{"compound": "Ti3Zr2Si4", "space_group": "P21/c, monoclinic", "system": "Ga_Si defect (next to 1 Si, 5 Ti and 3 Zr), 1 out of 16", "method": "vdW-DF-C09", "electronic density of states near the Fermi level (within about 0.4 eV) [states/eV per atom]": 0.656}
{"compound": "Ni3Ba", "space_group": "R-3m, rhombohedral", "system": "(11-20) surface plane, 10.2 Å slab", "method": "r2SCAN", "remark": "doubtful: the cells may be in different spin or electronic states, so their differences needn't come from the stated change", "electronic density of states near the Fermi level (within about 0.2 eV) [states/eV per atom]": 1.126}
{"compound": "Ga4V2Zr", "space_group": "I4/mmm, tetragonal", "method": "r²SCAN+D3(BJ)-ATM", "enthalpy of formation [eV/atom]": -0.49}
{"compound": "In2Zn3Ge3N8", "space_group": "Cmm2, orthorhombic", "method": "r2SCAN", "a-axis length [Å]": 6.512, "length of lattice vector b [Å]": 6.592, "lattice constant c [Å]": 9.382}
{"compound": "AlN (aluminum nitride)", "space_group": "P42/mnm, tetragonal", "system": "(110) surface plane, 16.8 Å slab", "method": "HSE12s", "VBM depth below vacuum [eV]": 6.55, "observed": "AlN (P63mc): ionisation energy = 9.5 eV (air-exposed epitaxial film, unchanged after sputter and anneal, synchrotron ARUPS)"}
{"compound": "GaTi4GeN2", "space_group": "P-6m2, hexagonal", "system": "Pb_Ga defect, 1 out of 4", "method": "LDA", "remark": "doubtful: it includes the strain energy of another functional's geometry", "substitutional energy [eV]": 1.20}
{"compound": "In2SeS", "space_group": "Imm2", "method": "rVV10", "min. optical phonon freq. at Γ (imag. as negative) [cm-1]": 16.71}
{"compound": "SnTi2", "space_group": "P63/mmc, hexagonal", "system": "Zn_Sn defect, 1 out of 12", "method": "HSE06", "remark": "doubtful", "substitutional energy [eV]": 0.78}
{"compound": "Hf2Se3", "space_group": "Cc, monoclinic", "method": "optB88-vdW", "electronic density of states near the Fermi level (within about 0.4 eV) [states/eV per atom]": 0.448}
{"compound": "ZnBaSe2", "space_group": "P42/m, tetragonal", "method": "r2SCAN", "single-crystal elastic constant C44 [GPa]": 16.32, "ν (Hill average)": 0.288, "longitudinal acoustic velocity (polycrystalline average) [km s⁻¹]": 3.213, "speed of sound (shear waves, polycrystal) [km s⁻¹]": 1.754, "Debye temperature derived from elastic moduli [K]": 176.8}
{"compound": "Ga5Ti2", "space_group": "P4/mbm, tetragonal", "method": "HSE06", "electronic density of states near the Fermi level (within about 0.4 eV) [states/eV per atom]": 0.409}
{"compound": "Sn8AgAu6", "space_group": "R-3, rhombohedral", "system": "(11-20) surface plane, 8.1 Å slab", "method": "PBEsol", "WF [eV]": 4.31}
{"compound": "Ni2PtFe9", "space_group": "P4/mmm, tetragonal", "system": "Cu_Fe defect (next to 8 Fe), 1 out of 18", "method": "r2SCAN", "remark": "doubtful: it includes the strain energy of another functional's geometry", "substitutional energy [eV]": 1.78}
{"compound": "NbZrHf2N4", "space_group": "Pmm2, orthorhombic", "system": "V_Hf^× defect (site 1 of 2), 32-atom supercell, elemental reference states", "method": "HSE06", "remark": "doubtful: it includes the strain energy of another functional's geometry", "energy of formation [eV]": 2.23}
{"compound": "YSc5C2", "space_group": "C2/m", "method": "LDA", "electronic density of states near the Fermi level (within about 0.4 eV) [states/eV per atom]": 1.141}
{"compound": "alpha-Si3N4", "space_group": "P31c", "system": "Au substituting for Si (site 2 of 2), 1 in 12", "method": "PBEsol", "remark": "doubtful", "net μ_spin per cell [μ_B]": 0.500, "largest atomic spin magnetic moment [μ_B]": 0.096}
{"compound": "Zr5N5O2", "space_group": "C2/m", "system": "neutral C interstitial, 36-atom cell", "method": "MGGAC", "electronic density of states near the Fermi level (within about 0.4 eV) [states/eV per atom]": 0.087}
{"compound": "Pb2SSe", "space_group": "I41/amd, tetragonal", "system": "(110) surface plane, 6.4 Å slab", "method": "PBEsol", "WF [eV]": 4.37}
{"compound": "Cu3Ag2F8", "space_group": "C2/m, monoclinic", "system": "(110) surface plane, 10.2 Å slab", "method": "PBEsol", "VBM depth below vacuum [eV]": 6.45}
{"compound": "In3Ni3Mg2", "space_group": "P63/mcm, hexagonal", "system": "Ni_Mg^× defect, 32-atom supercell", "method": "PBEsol", "electronic density of states near the Fermi level (within about 0.4 eV) [states/eV per atom]": 0.515}
{"compound": "RbBiF6 (rubidium hexafluorobismuthate)", "space_group": "R-3, rhombohedral", "system": "O_i^× defect, 24-atom supercell, elemental reference states", "method": "SevenNet-l3i5+D3(BJ) (machine-learned potential)", "energy of formation [eV]": 2.03}
{"compound": "InTlAg2S4", "space_group": "I-4, tetragonal", "method": "HSE06", "enthalpy of formation [eV/atom]": -0.38}
{"compound": "Pd6CuAg3Sb2", "space_group": "Cm", "method": "PET-OMAD-S (machine-learned potential)", "enthalpy of formation [eV/atom]": -0.23}
{"compound": "Mo5Sb4", "space_group": "I4/m, tetragonal", "method": "r2SCAN", "a-axis length [Å]": 10.15, "lattice constant c [Å]": 3.454}
{"compound": "MgAg3ZnGa", "space_group": "P21/m", "system": "(001) surface, 8.9 Å film", "method": "r2SCAN", "surface formation energy [J m-2]": 0.74}
{"compound": "MoTlOI4", "space_group": "C2", "system": "sheet, 3 layers", "method": "HSE06", "remark": "not the ground state", "largest atomic spin magnetic moment [μ_B]": 0.506}
{"compound": "AlAg4Sc5", "space_group": "P4/mmm, tetragonal", "method": "PBEsol", "bulk modulus K [GPa]": 90}
{"compound": "Pd3TeS2", "space_group": "R32, rhombohedral", "method": "HSE06", "average volume per atom [A^3/atom]": 17.9}
{"compound": "C14 Ni3Nb2Si", "system": "(10-10) surface plane, 12.5 Å slab", "method": "r2SCAN", "WF [eV]": 4.15}
{"compound": "Ca2AsH", "space_group": "P4/nmm", "system": "(100) surface, 6.5 Å film", "method": "r²SCAN+D3(BJ)", "calculated E_gap [eV]": 1.69}
{"compound": "MgY2N", "space_group": "P63/mmc", "system": "neutral Y-on-Mg antisite, 32-atom cell, from the pure elements", "method": "PET-OMat-S (machine-learned potential)", "energy of formation [eV]": 0.07}
{"compound": "KCuTe", "space_group": "P63/mmc", "system": "(11-20) surface, 6.6 Å film", "method": "PBEsol", "conduction band minimum below the vacuum level [eV]": 2.44}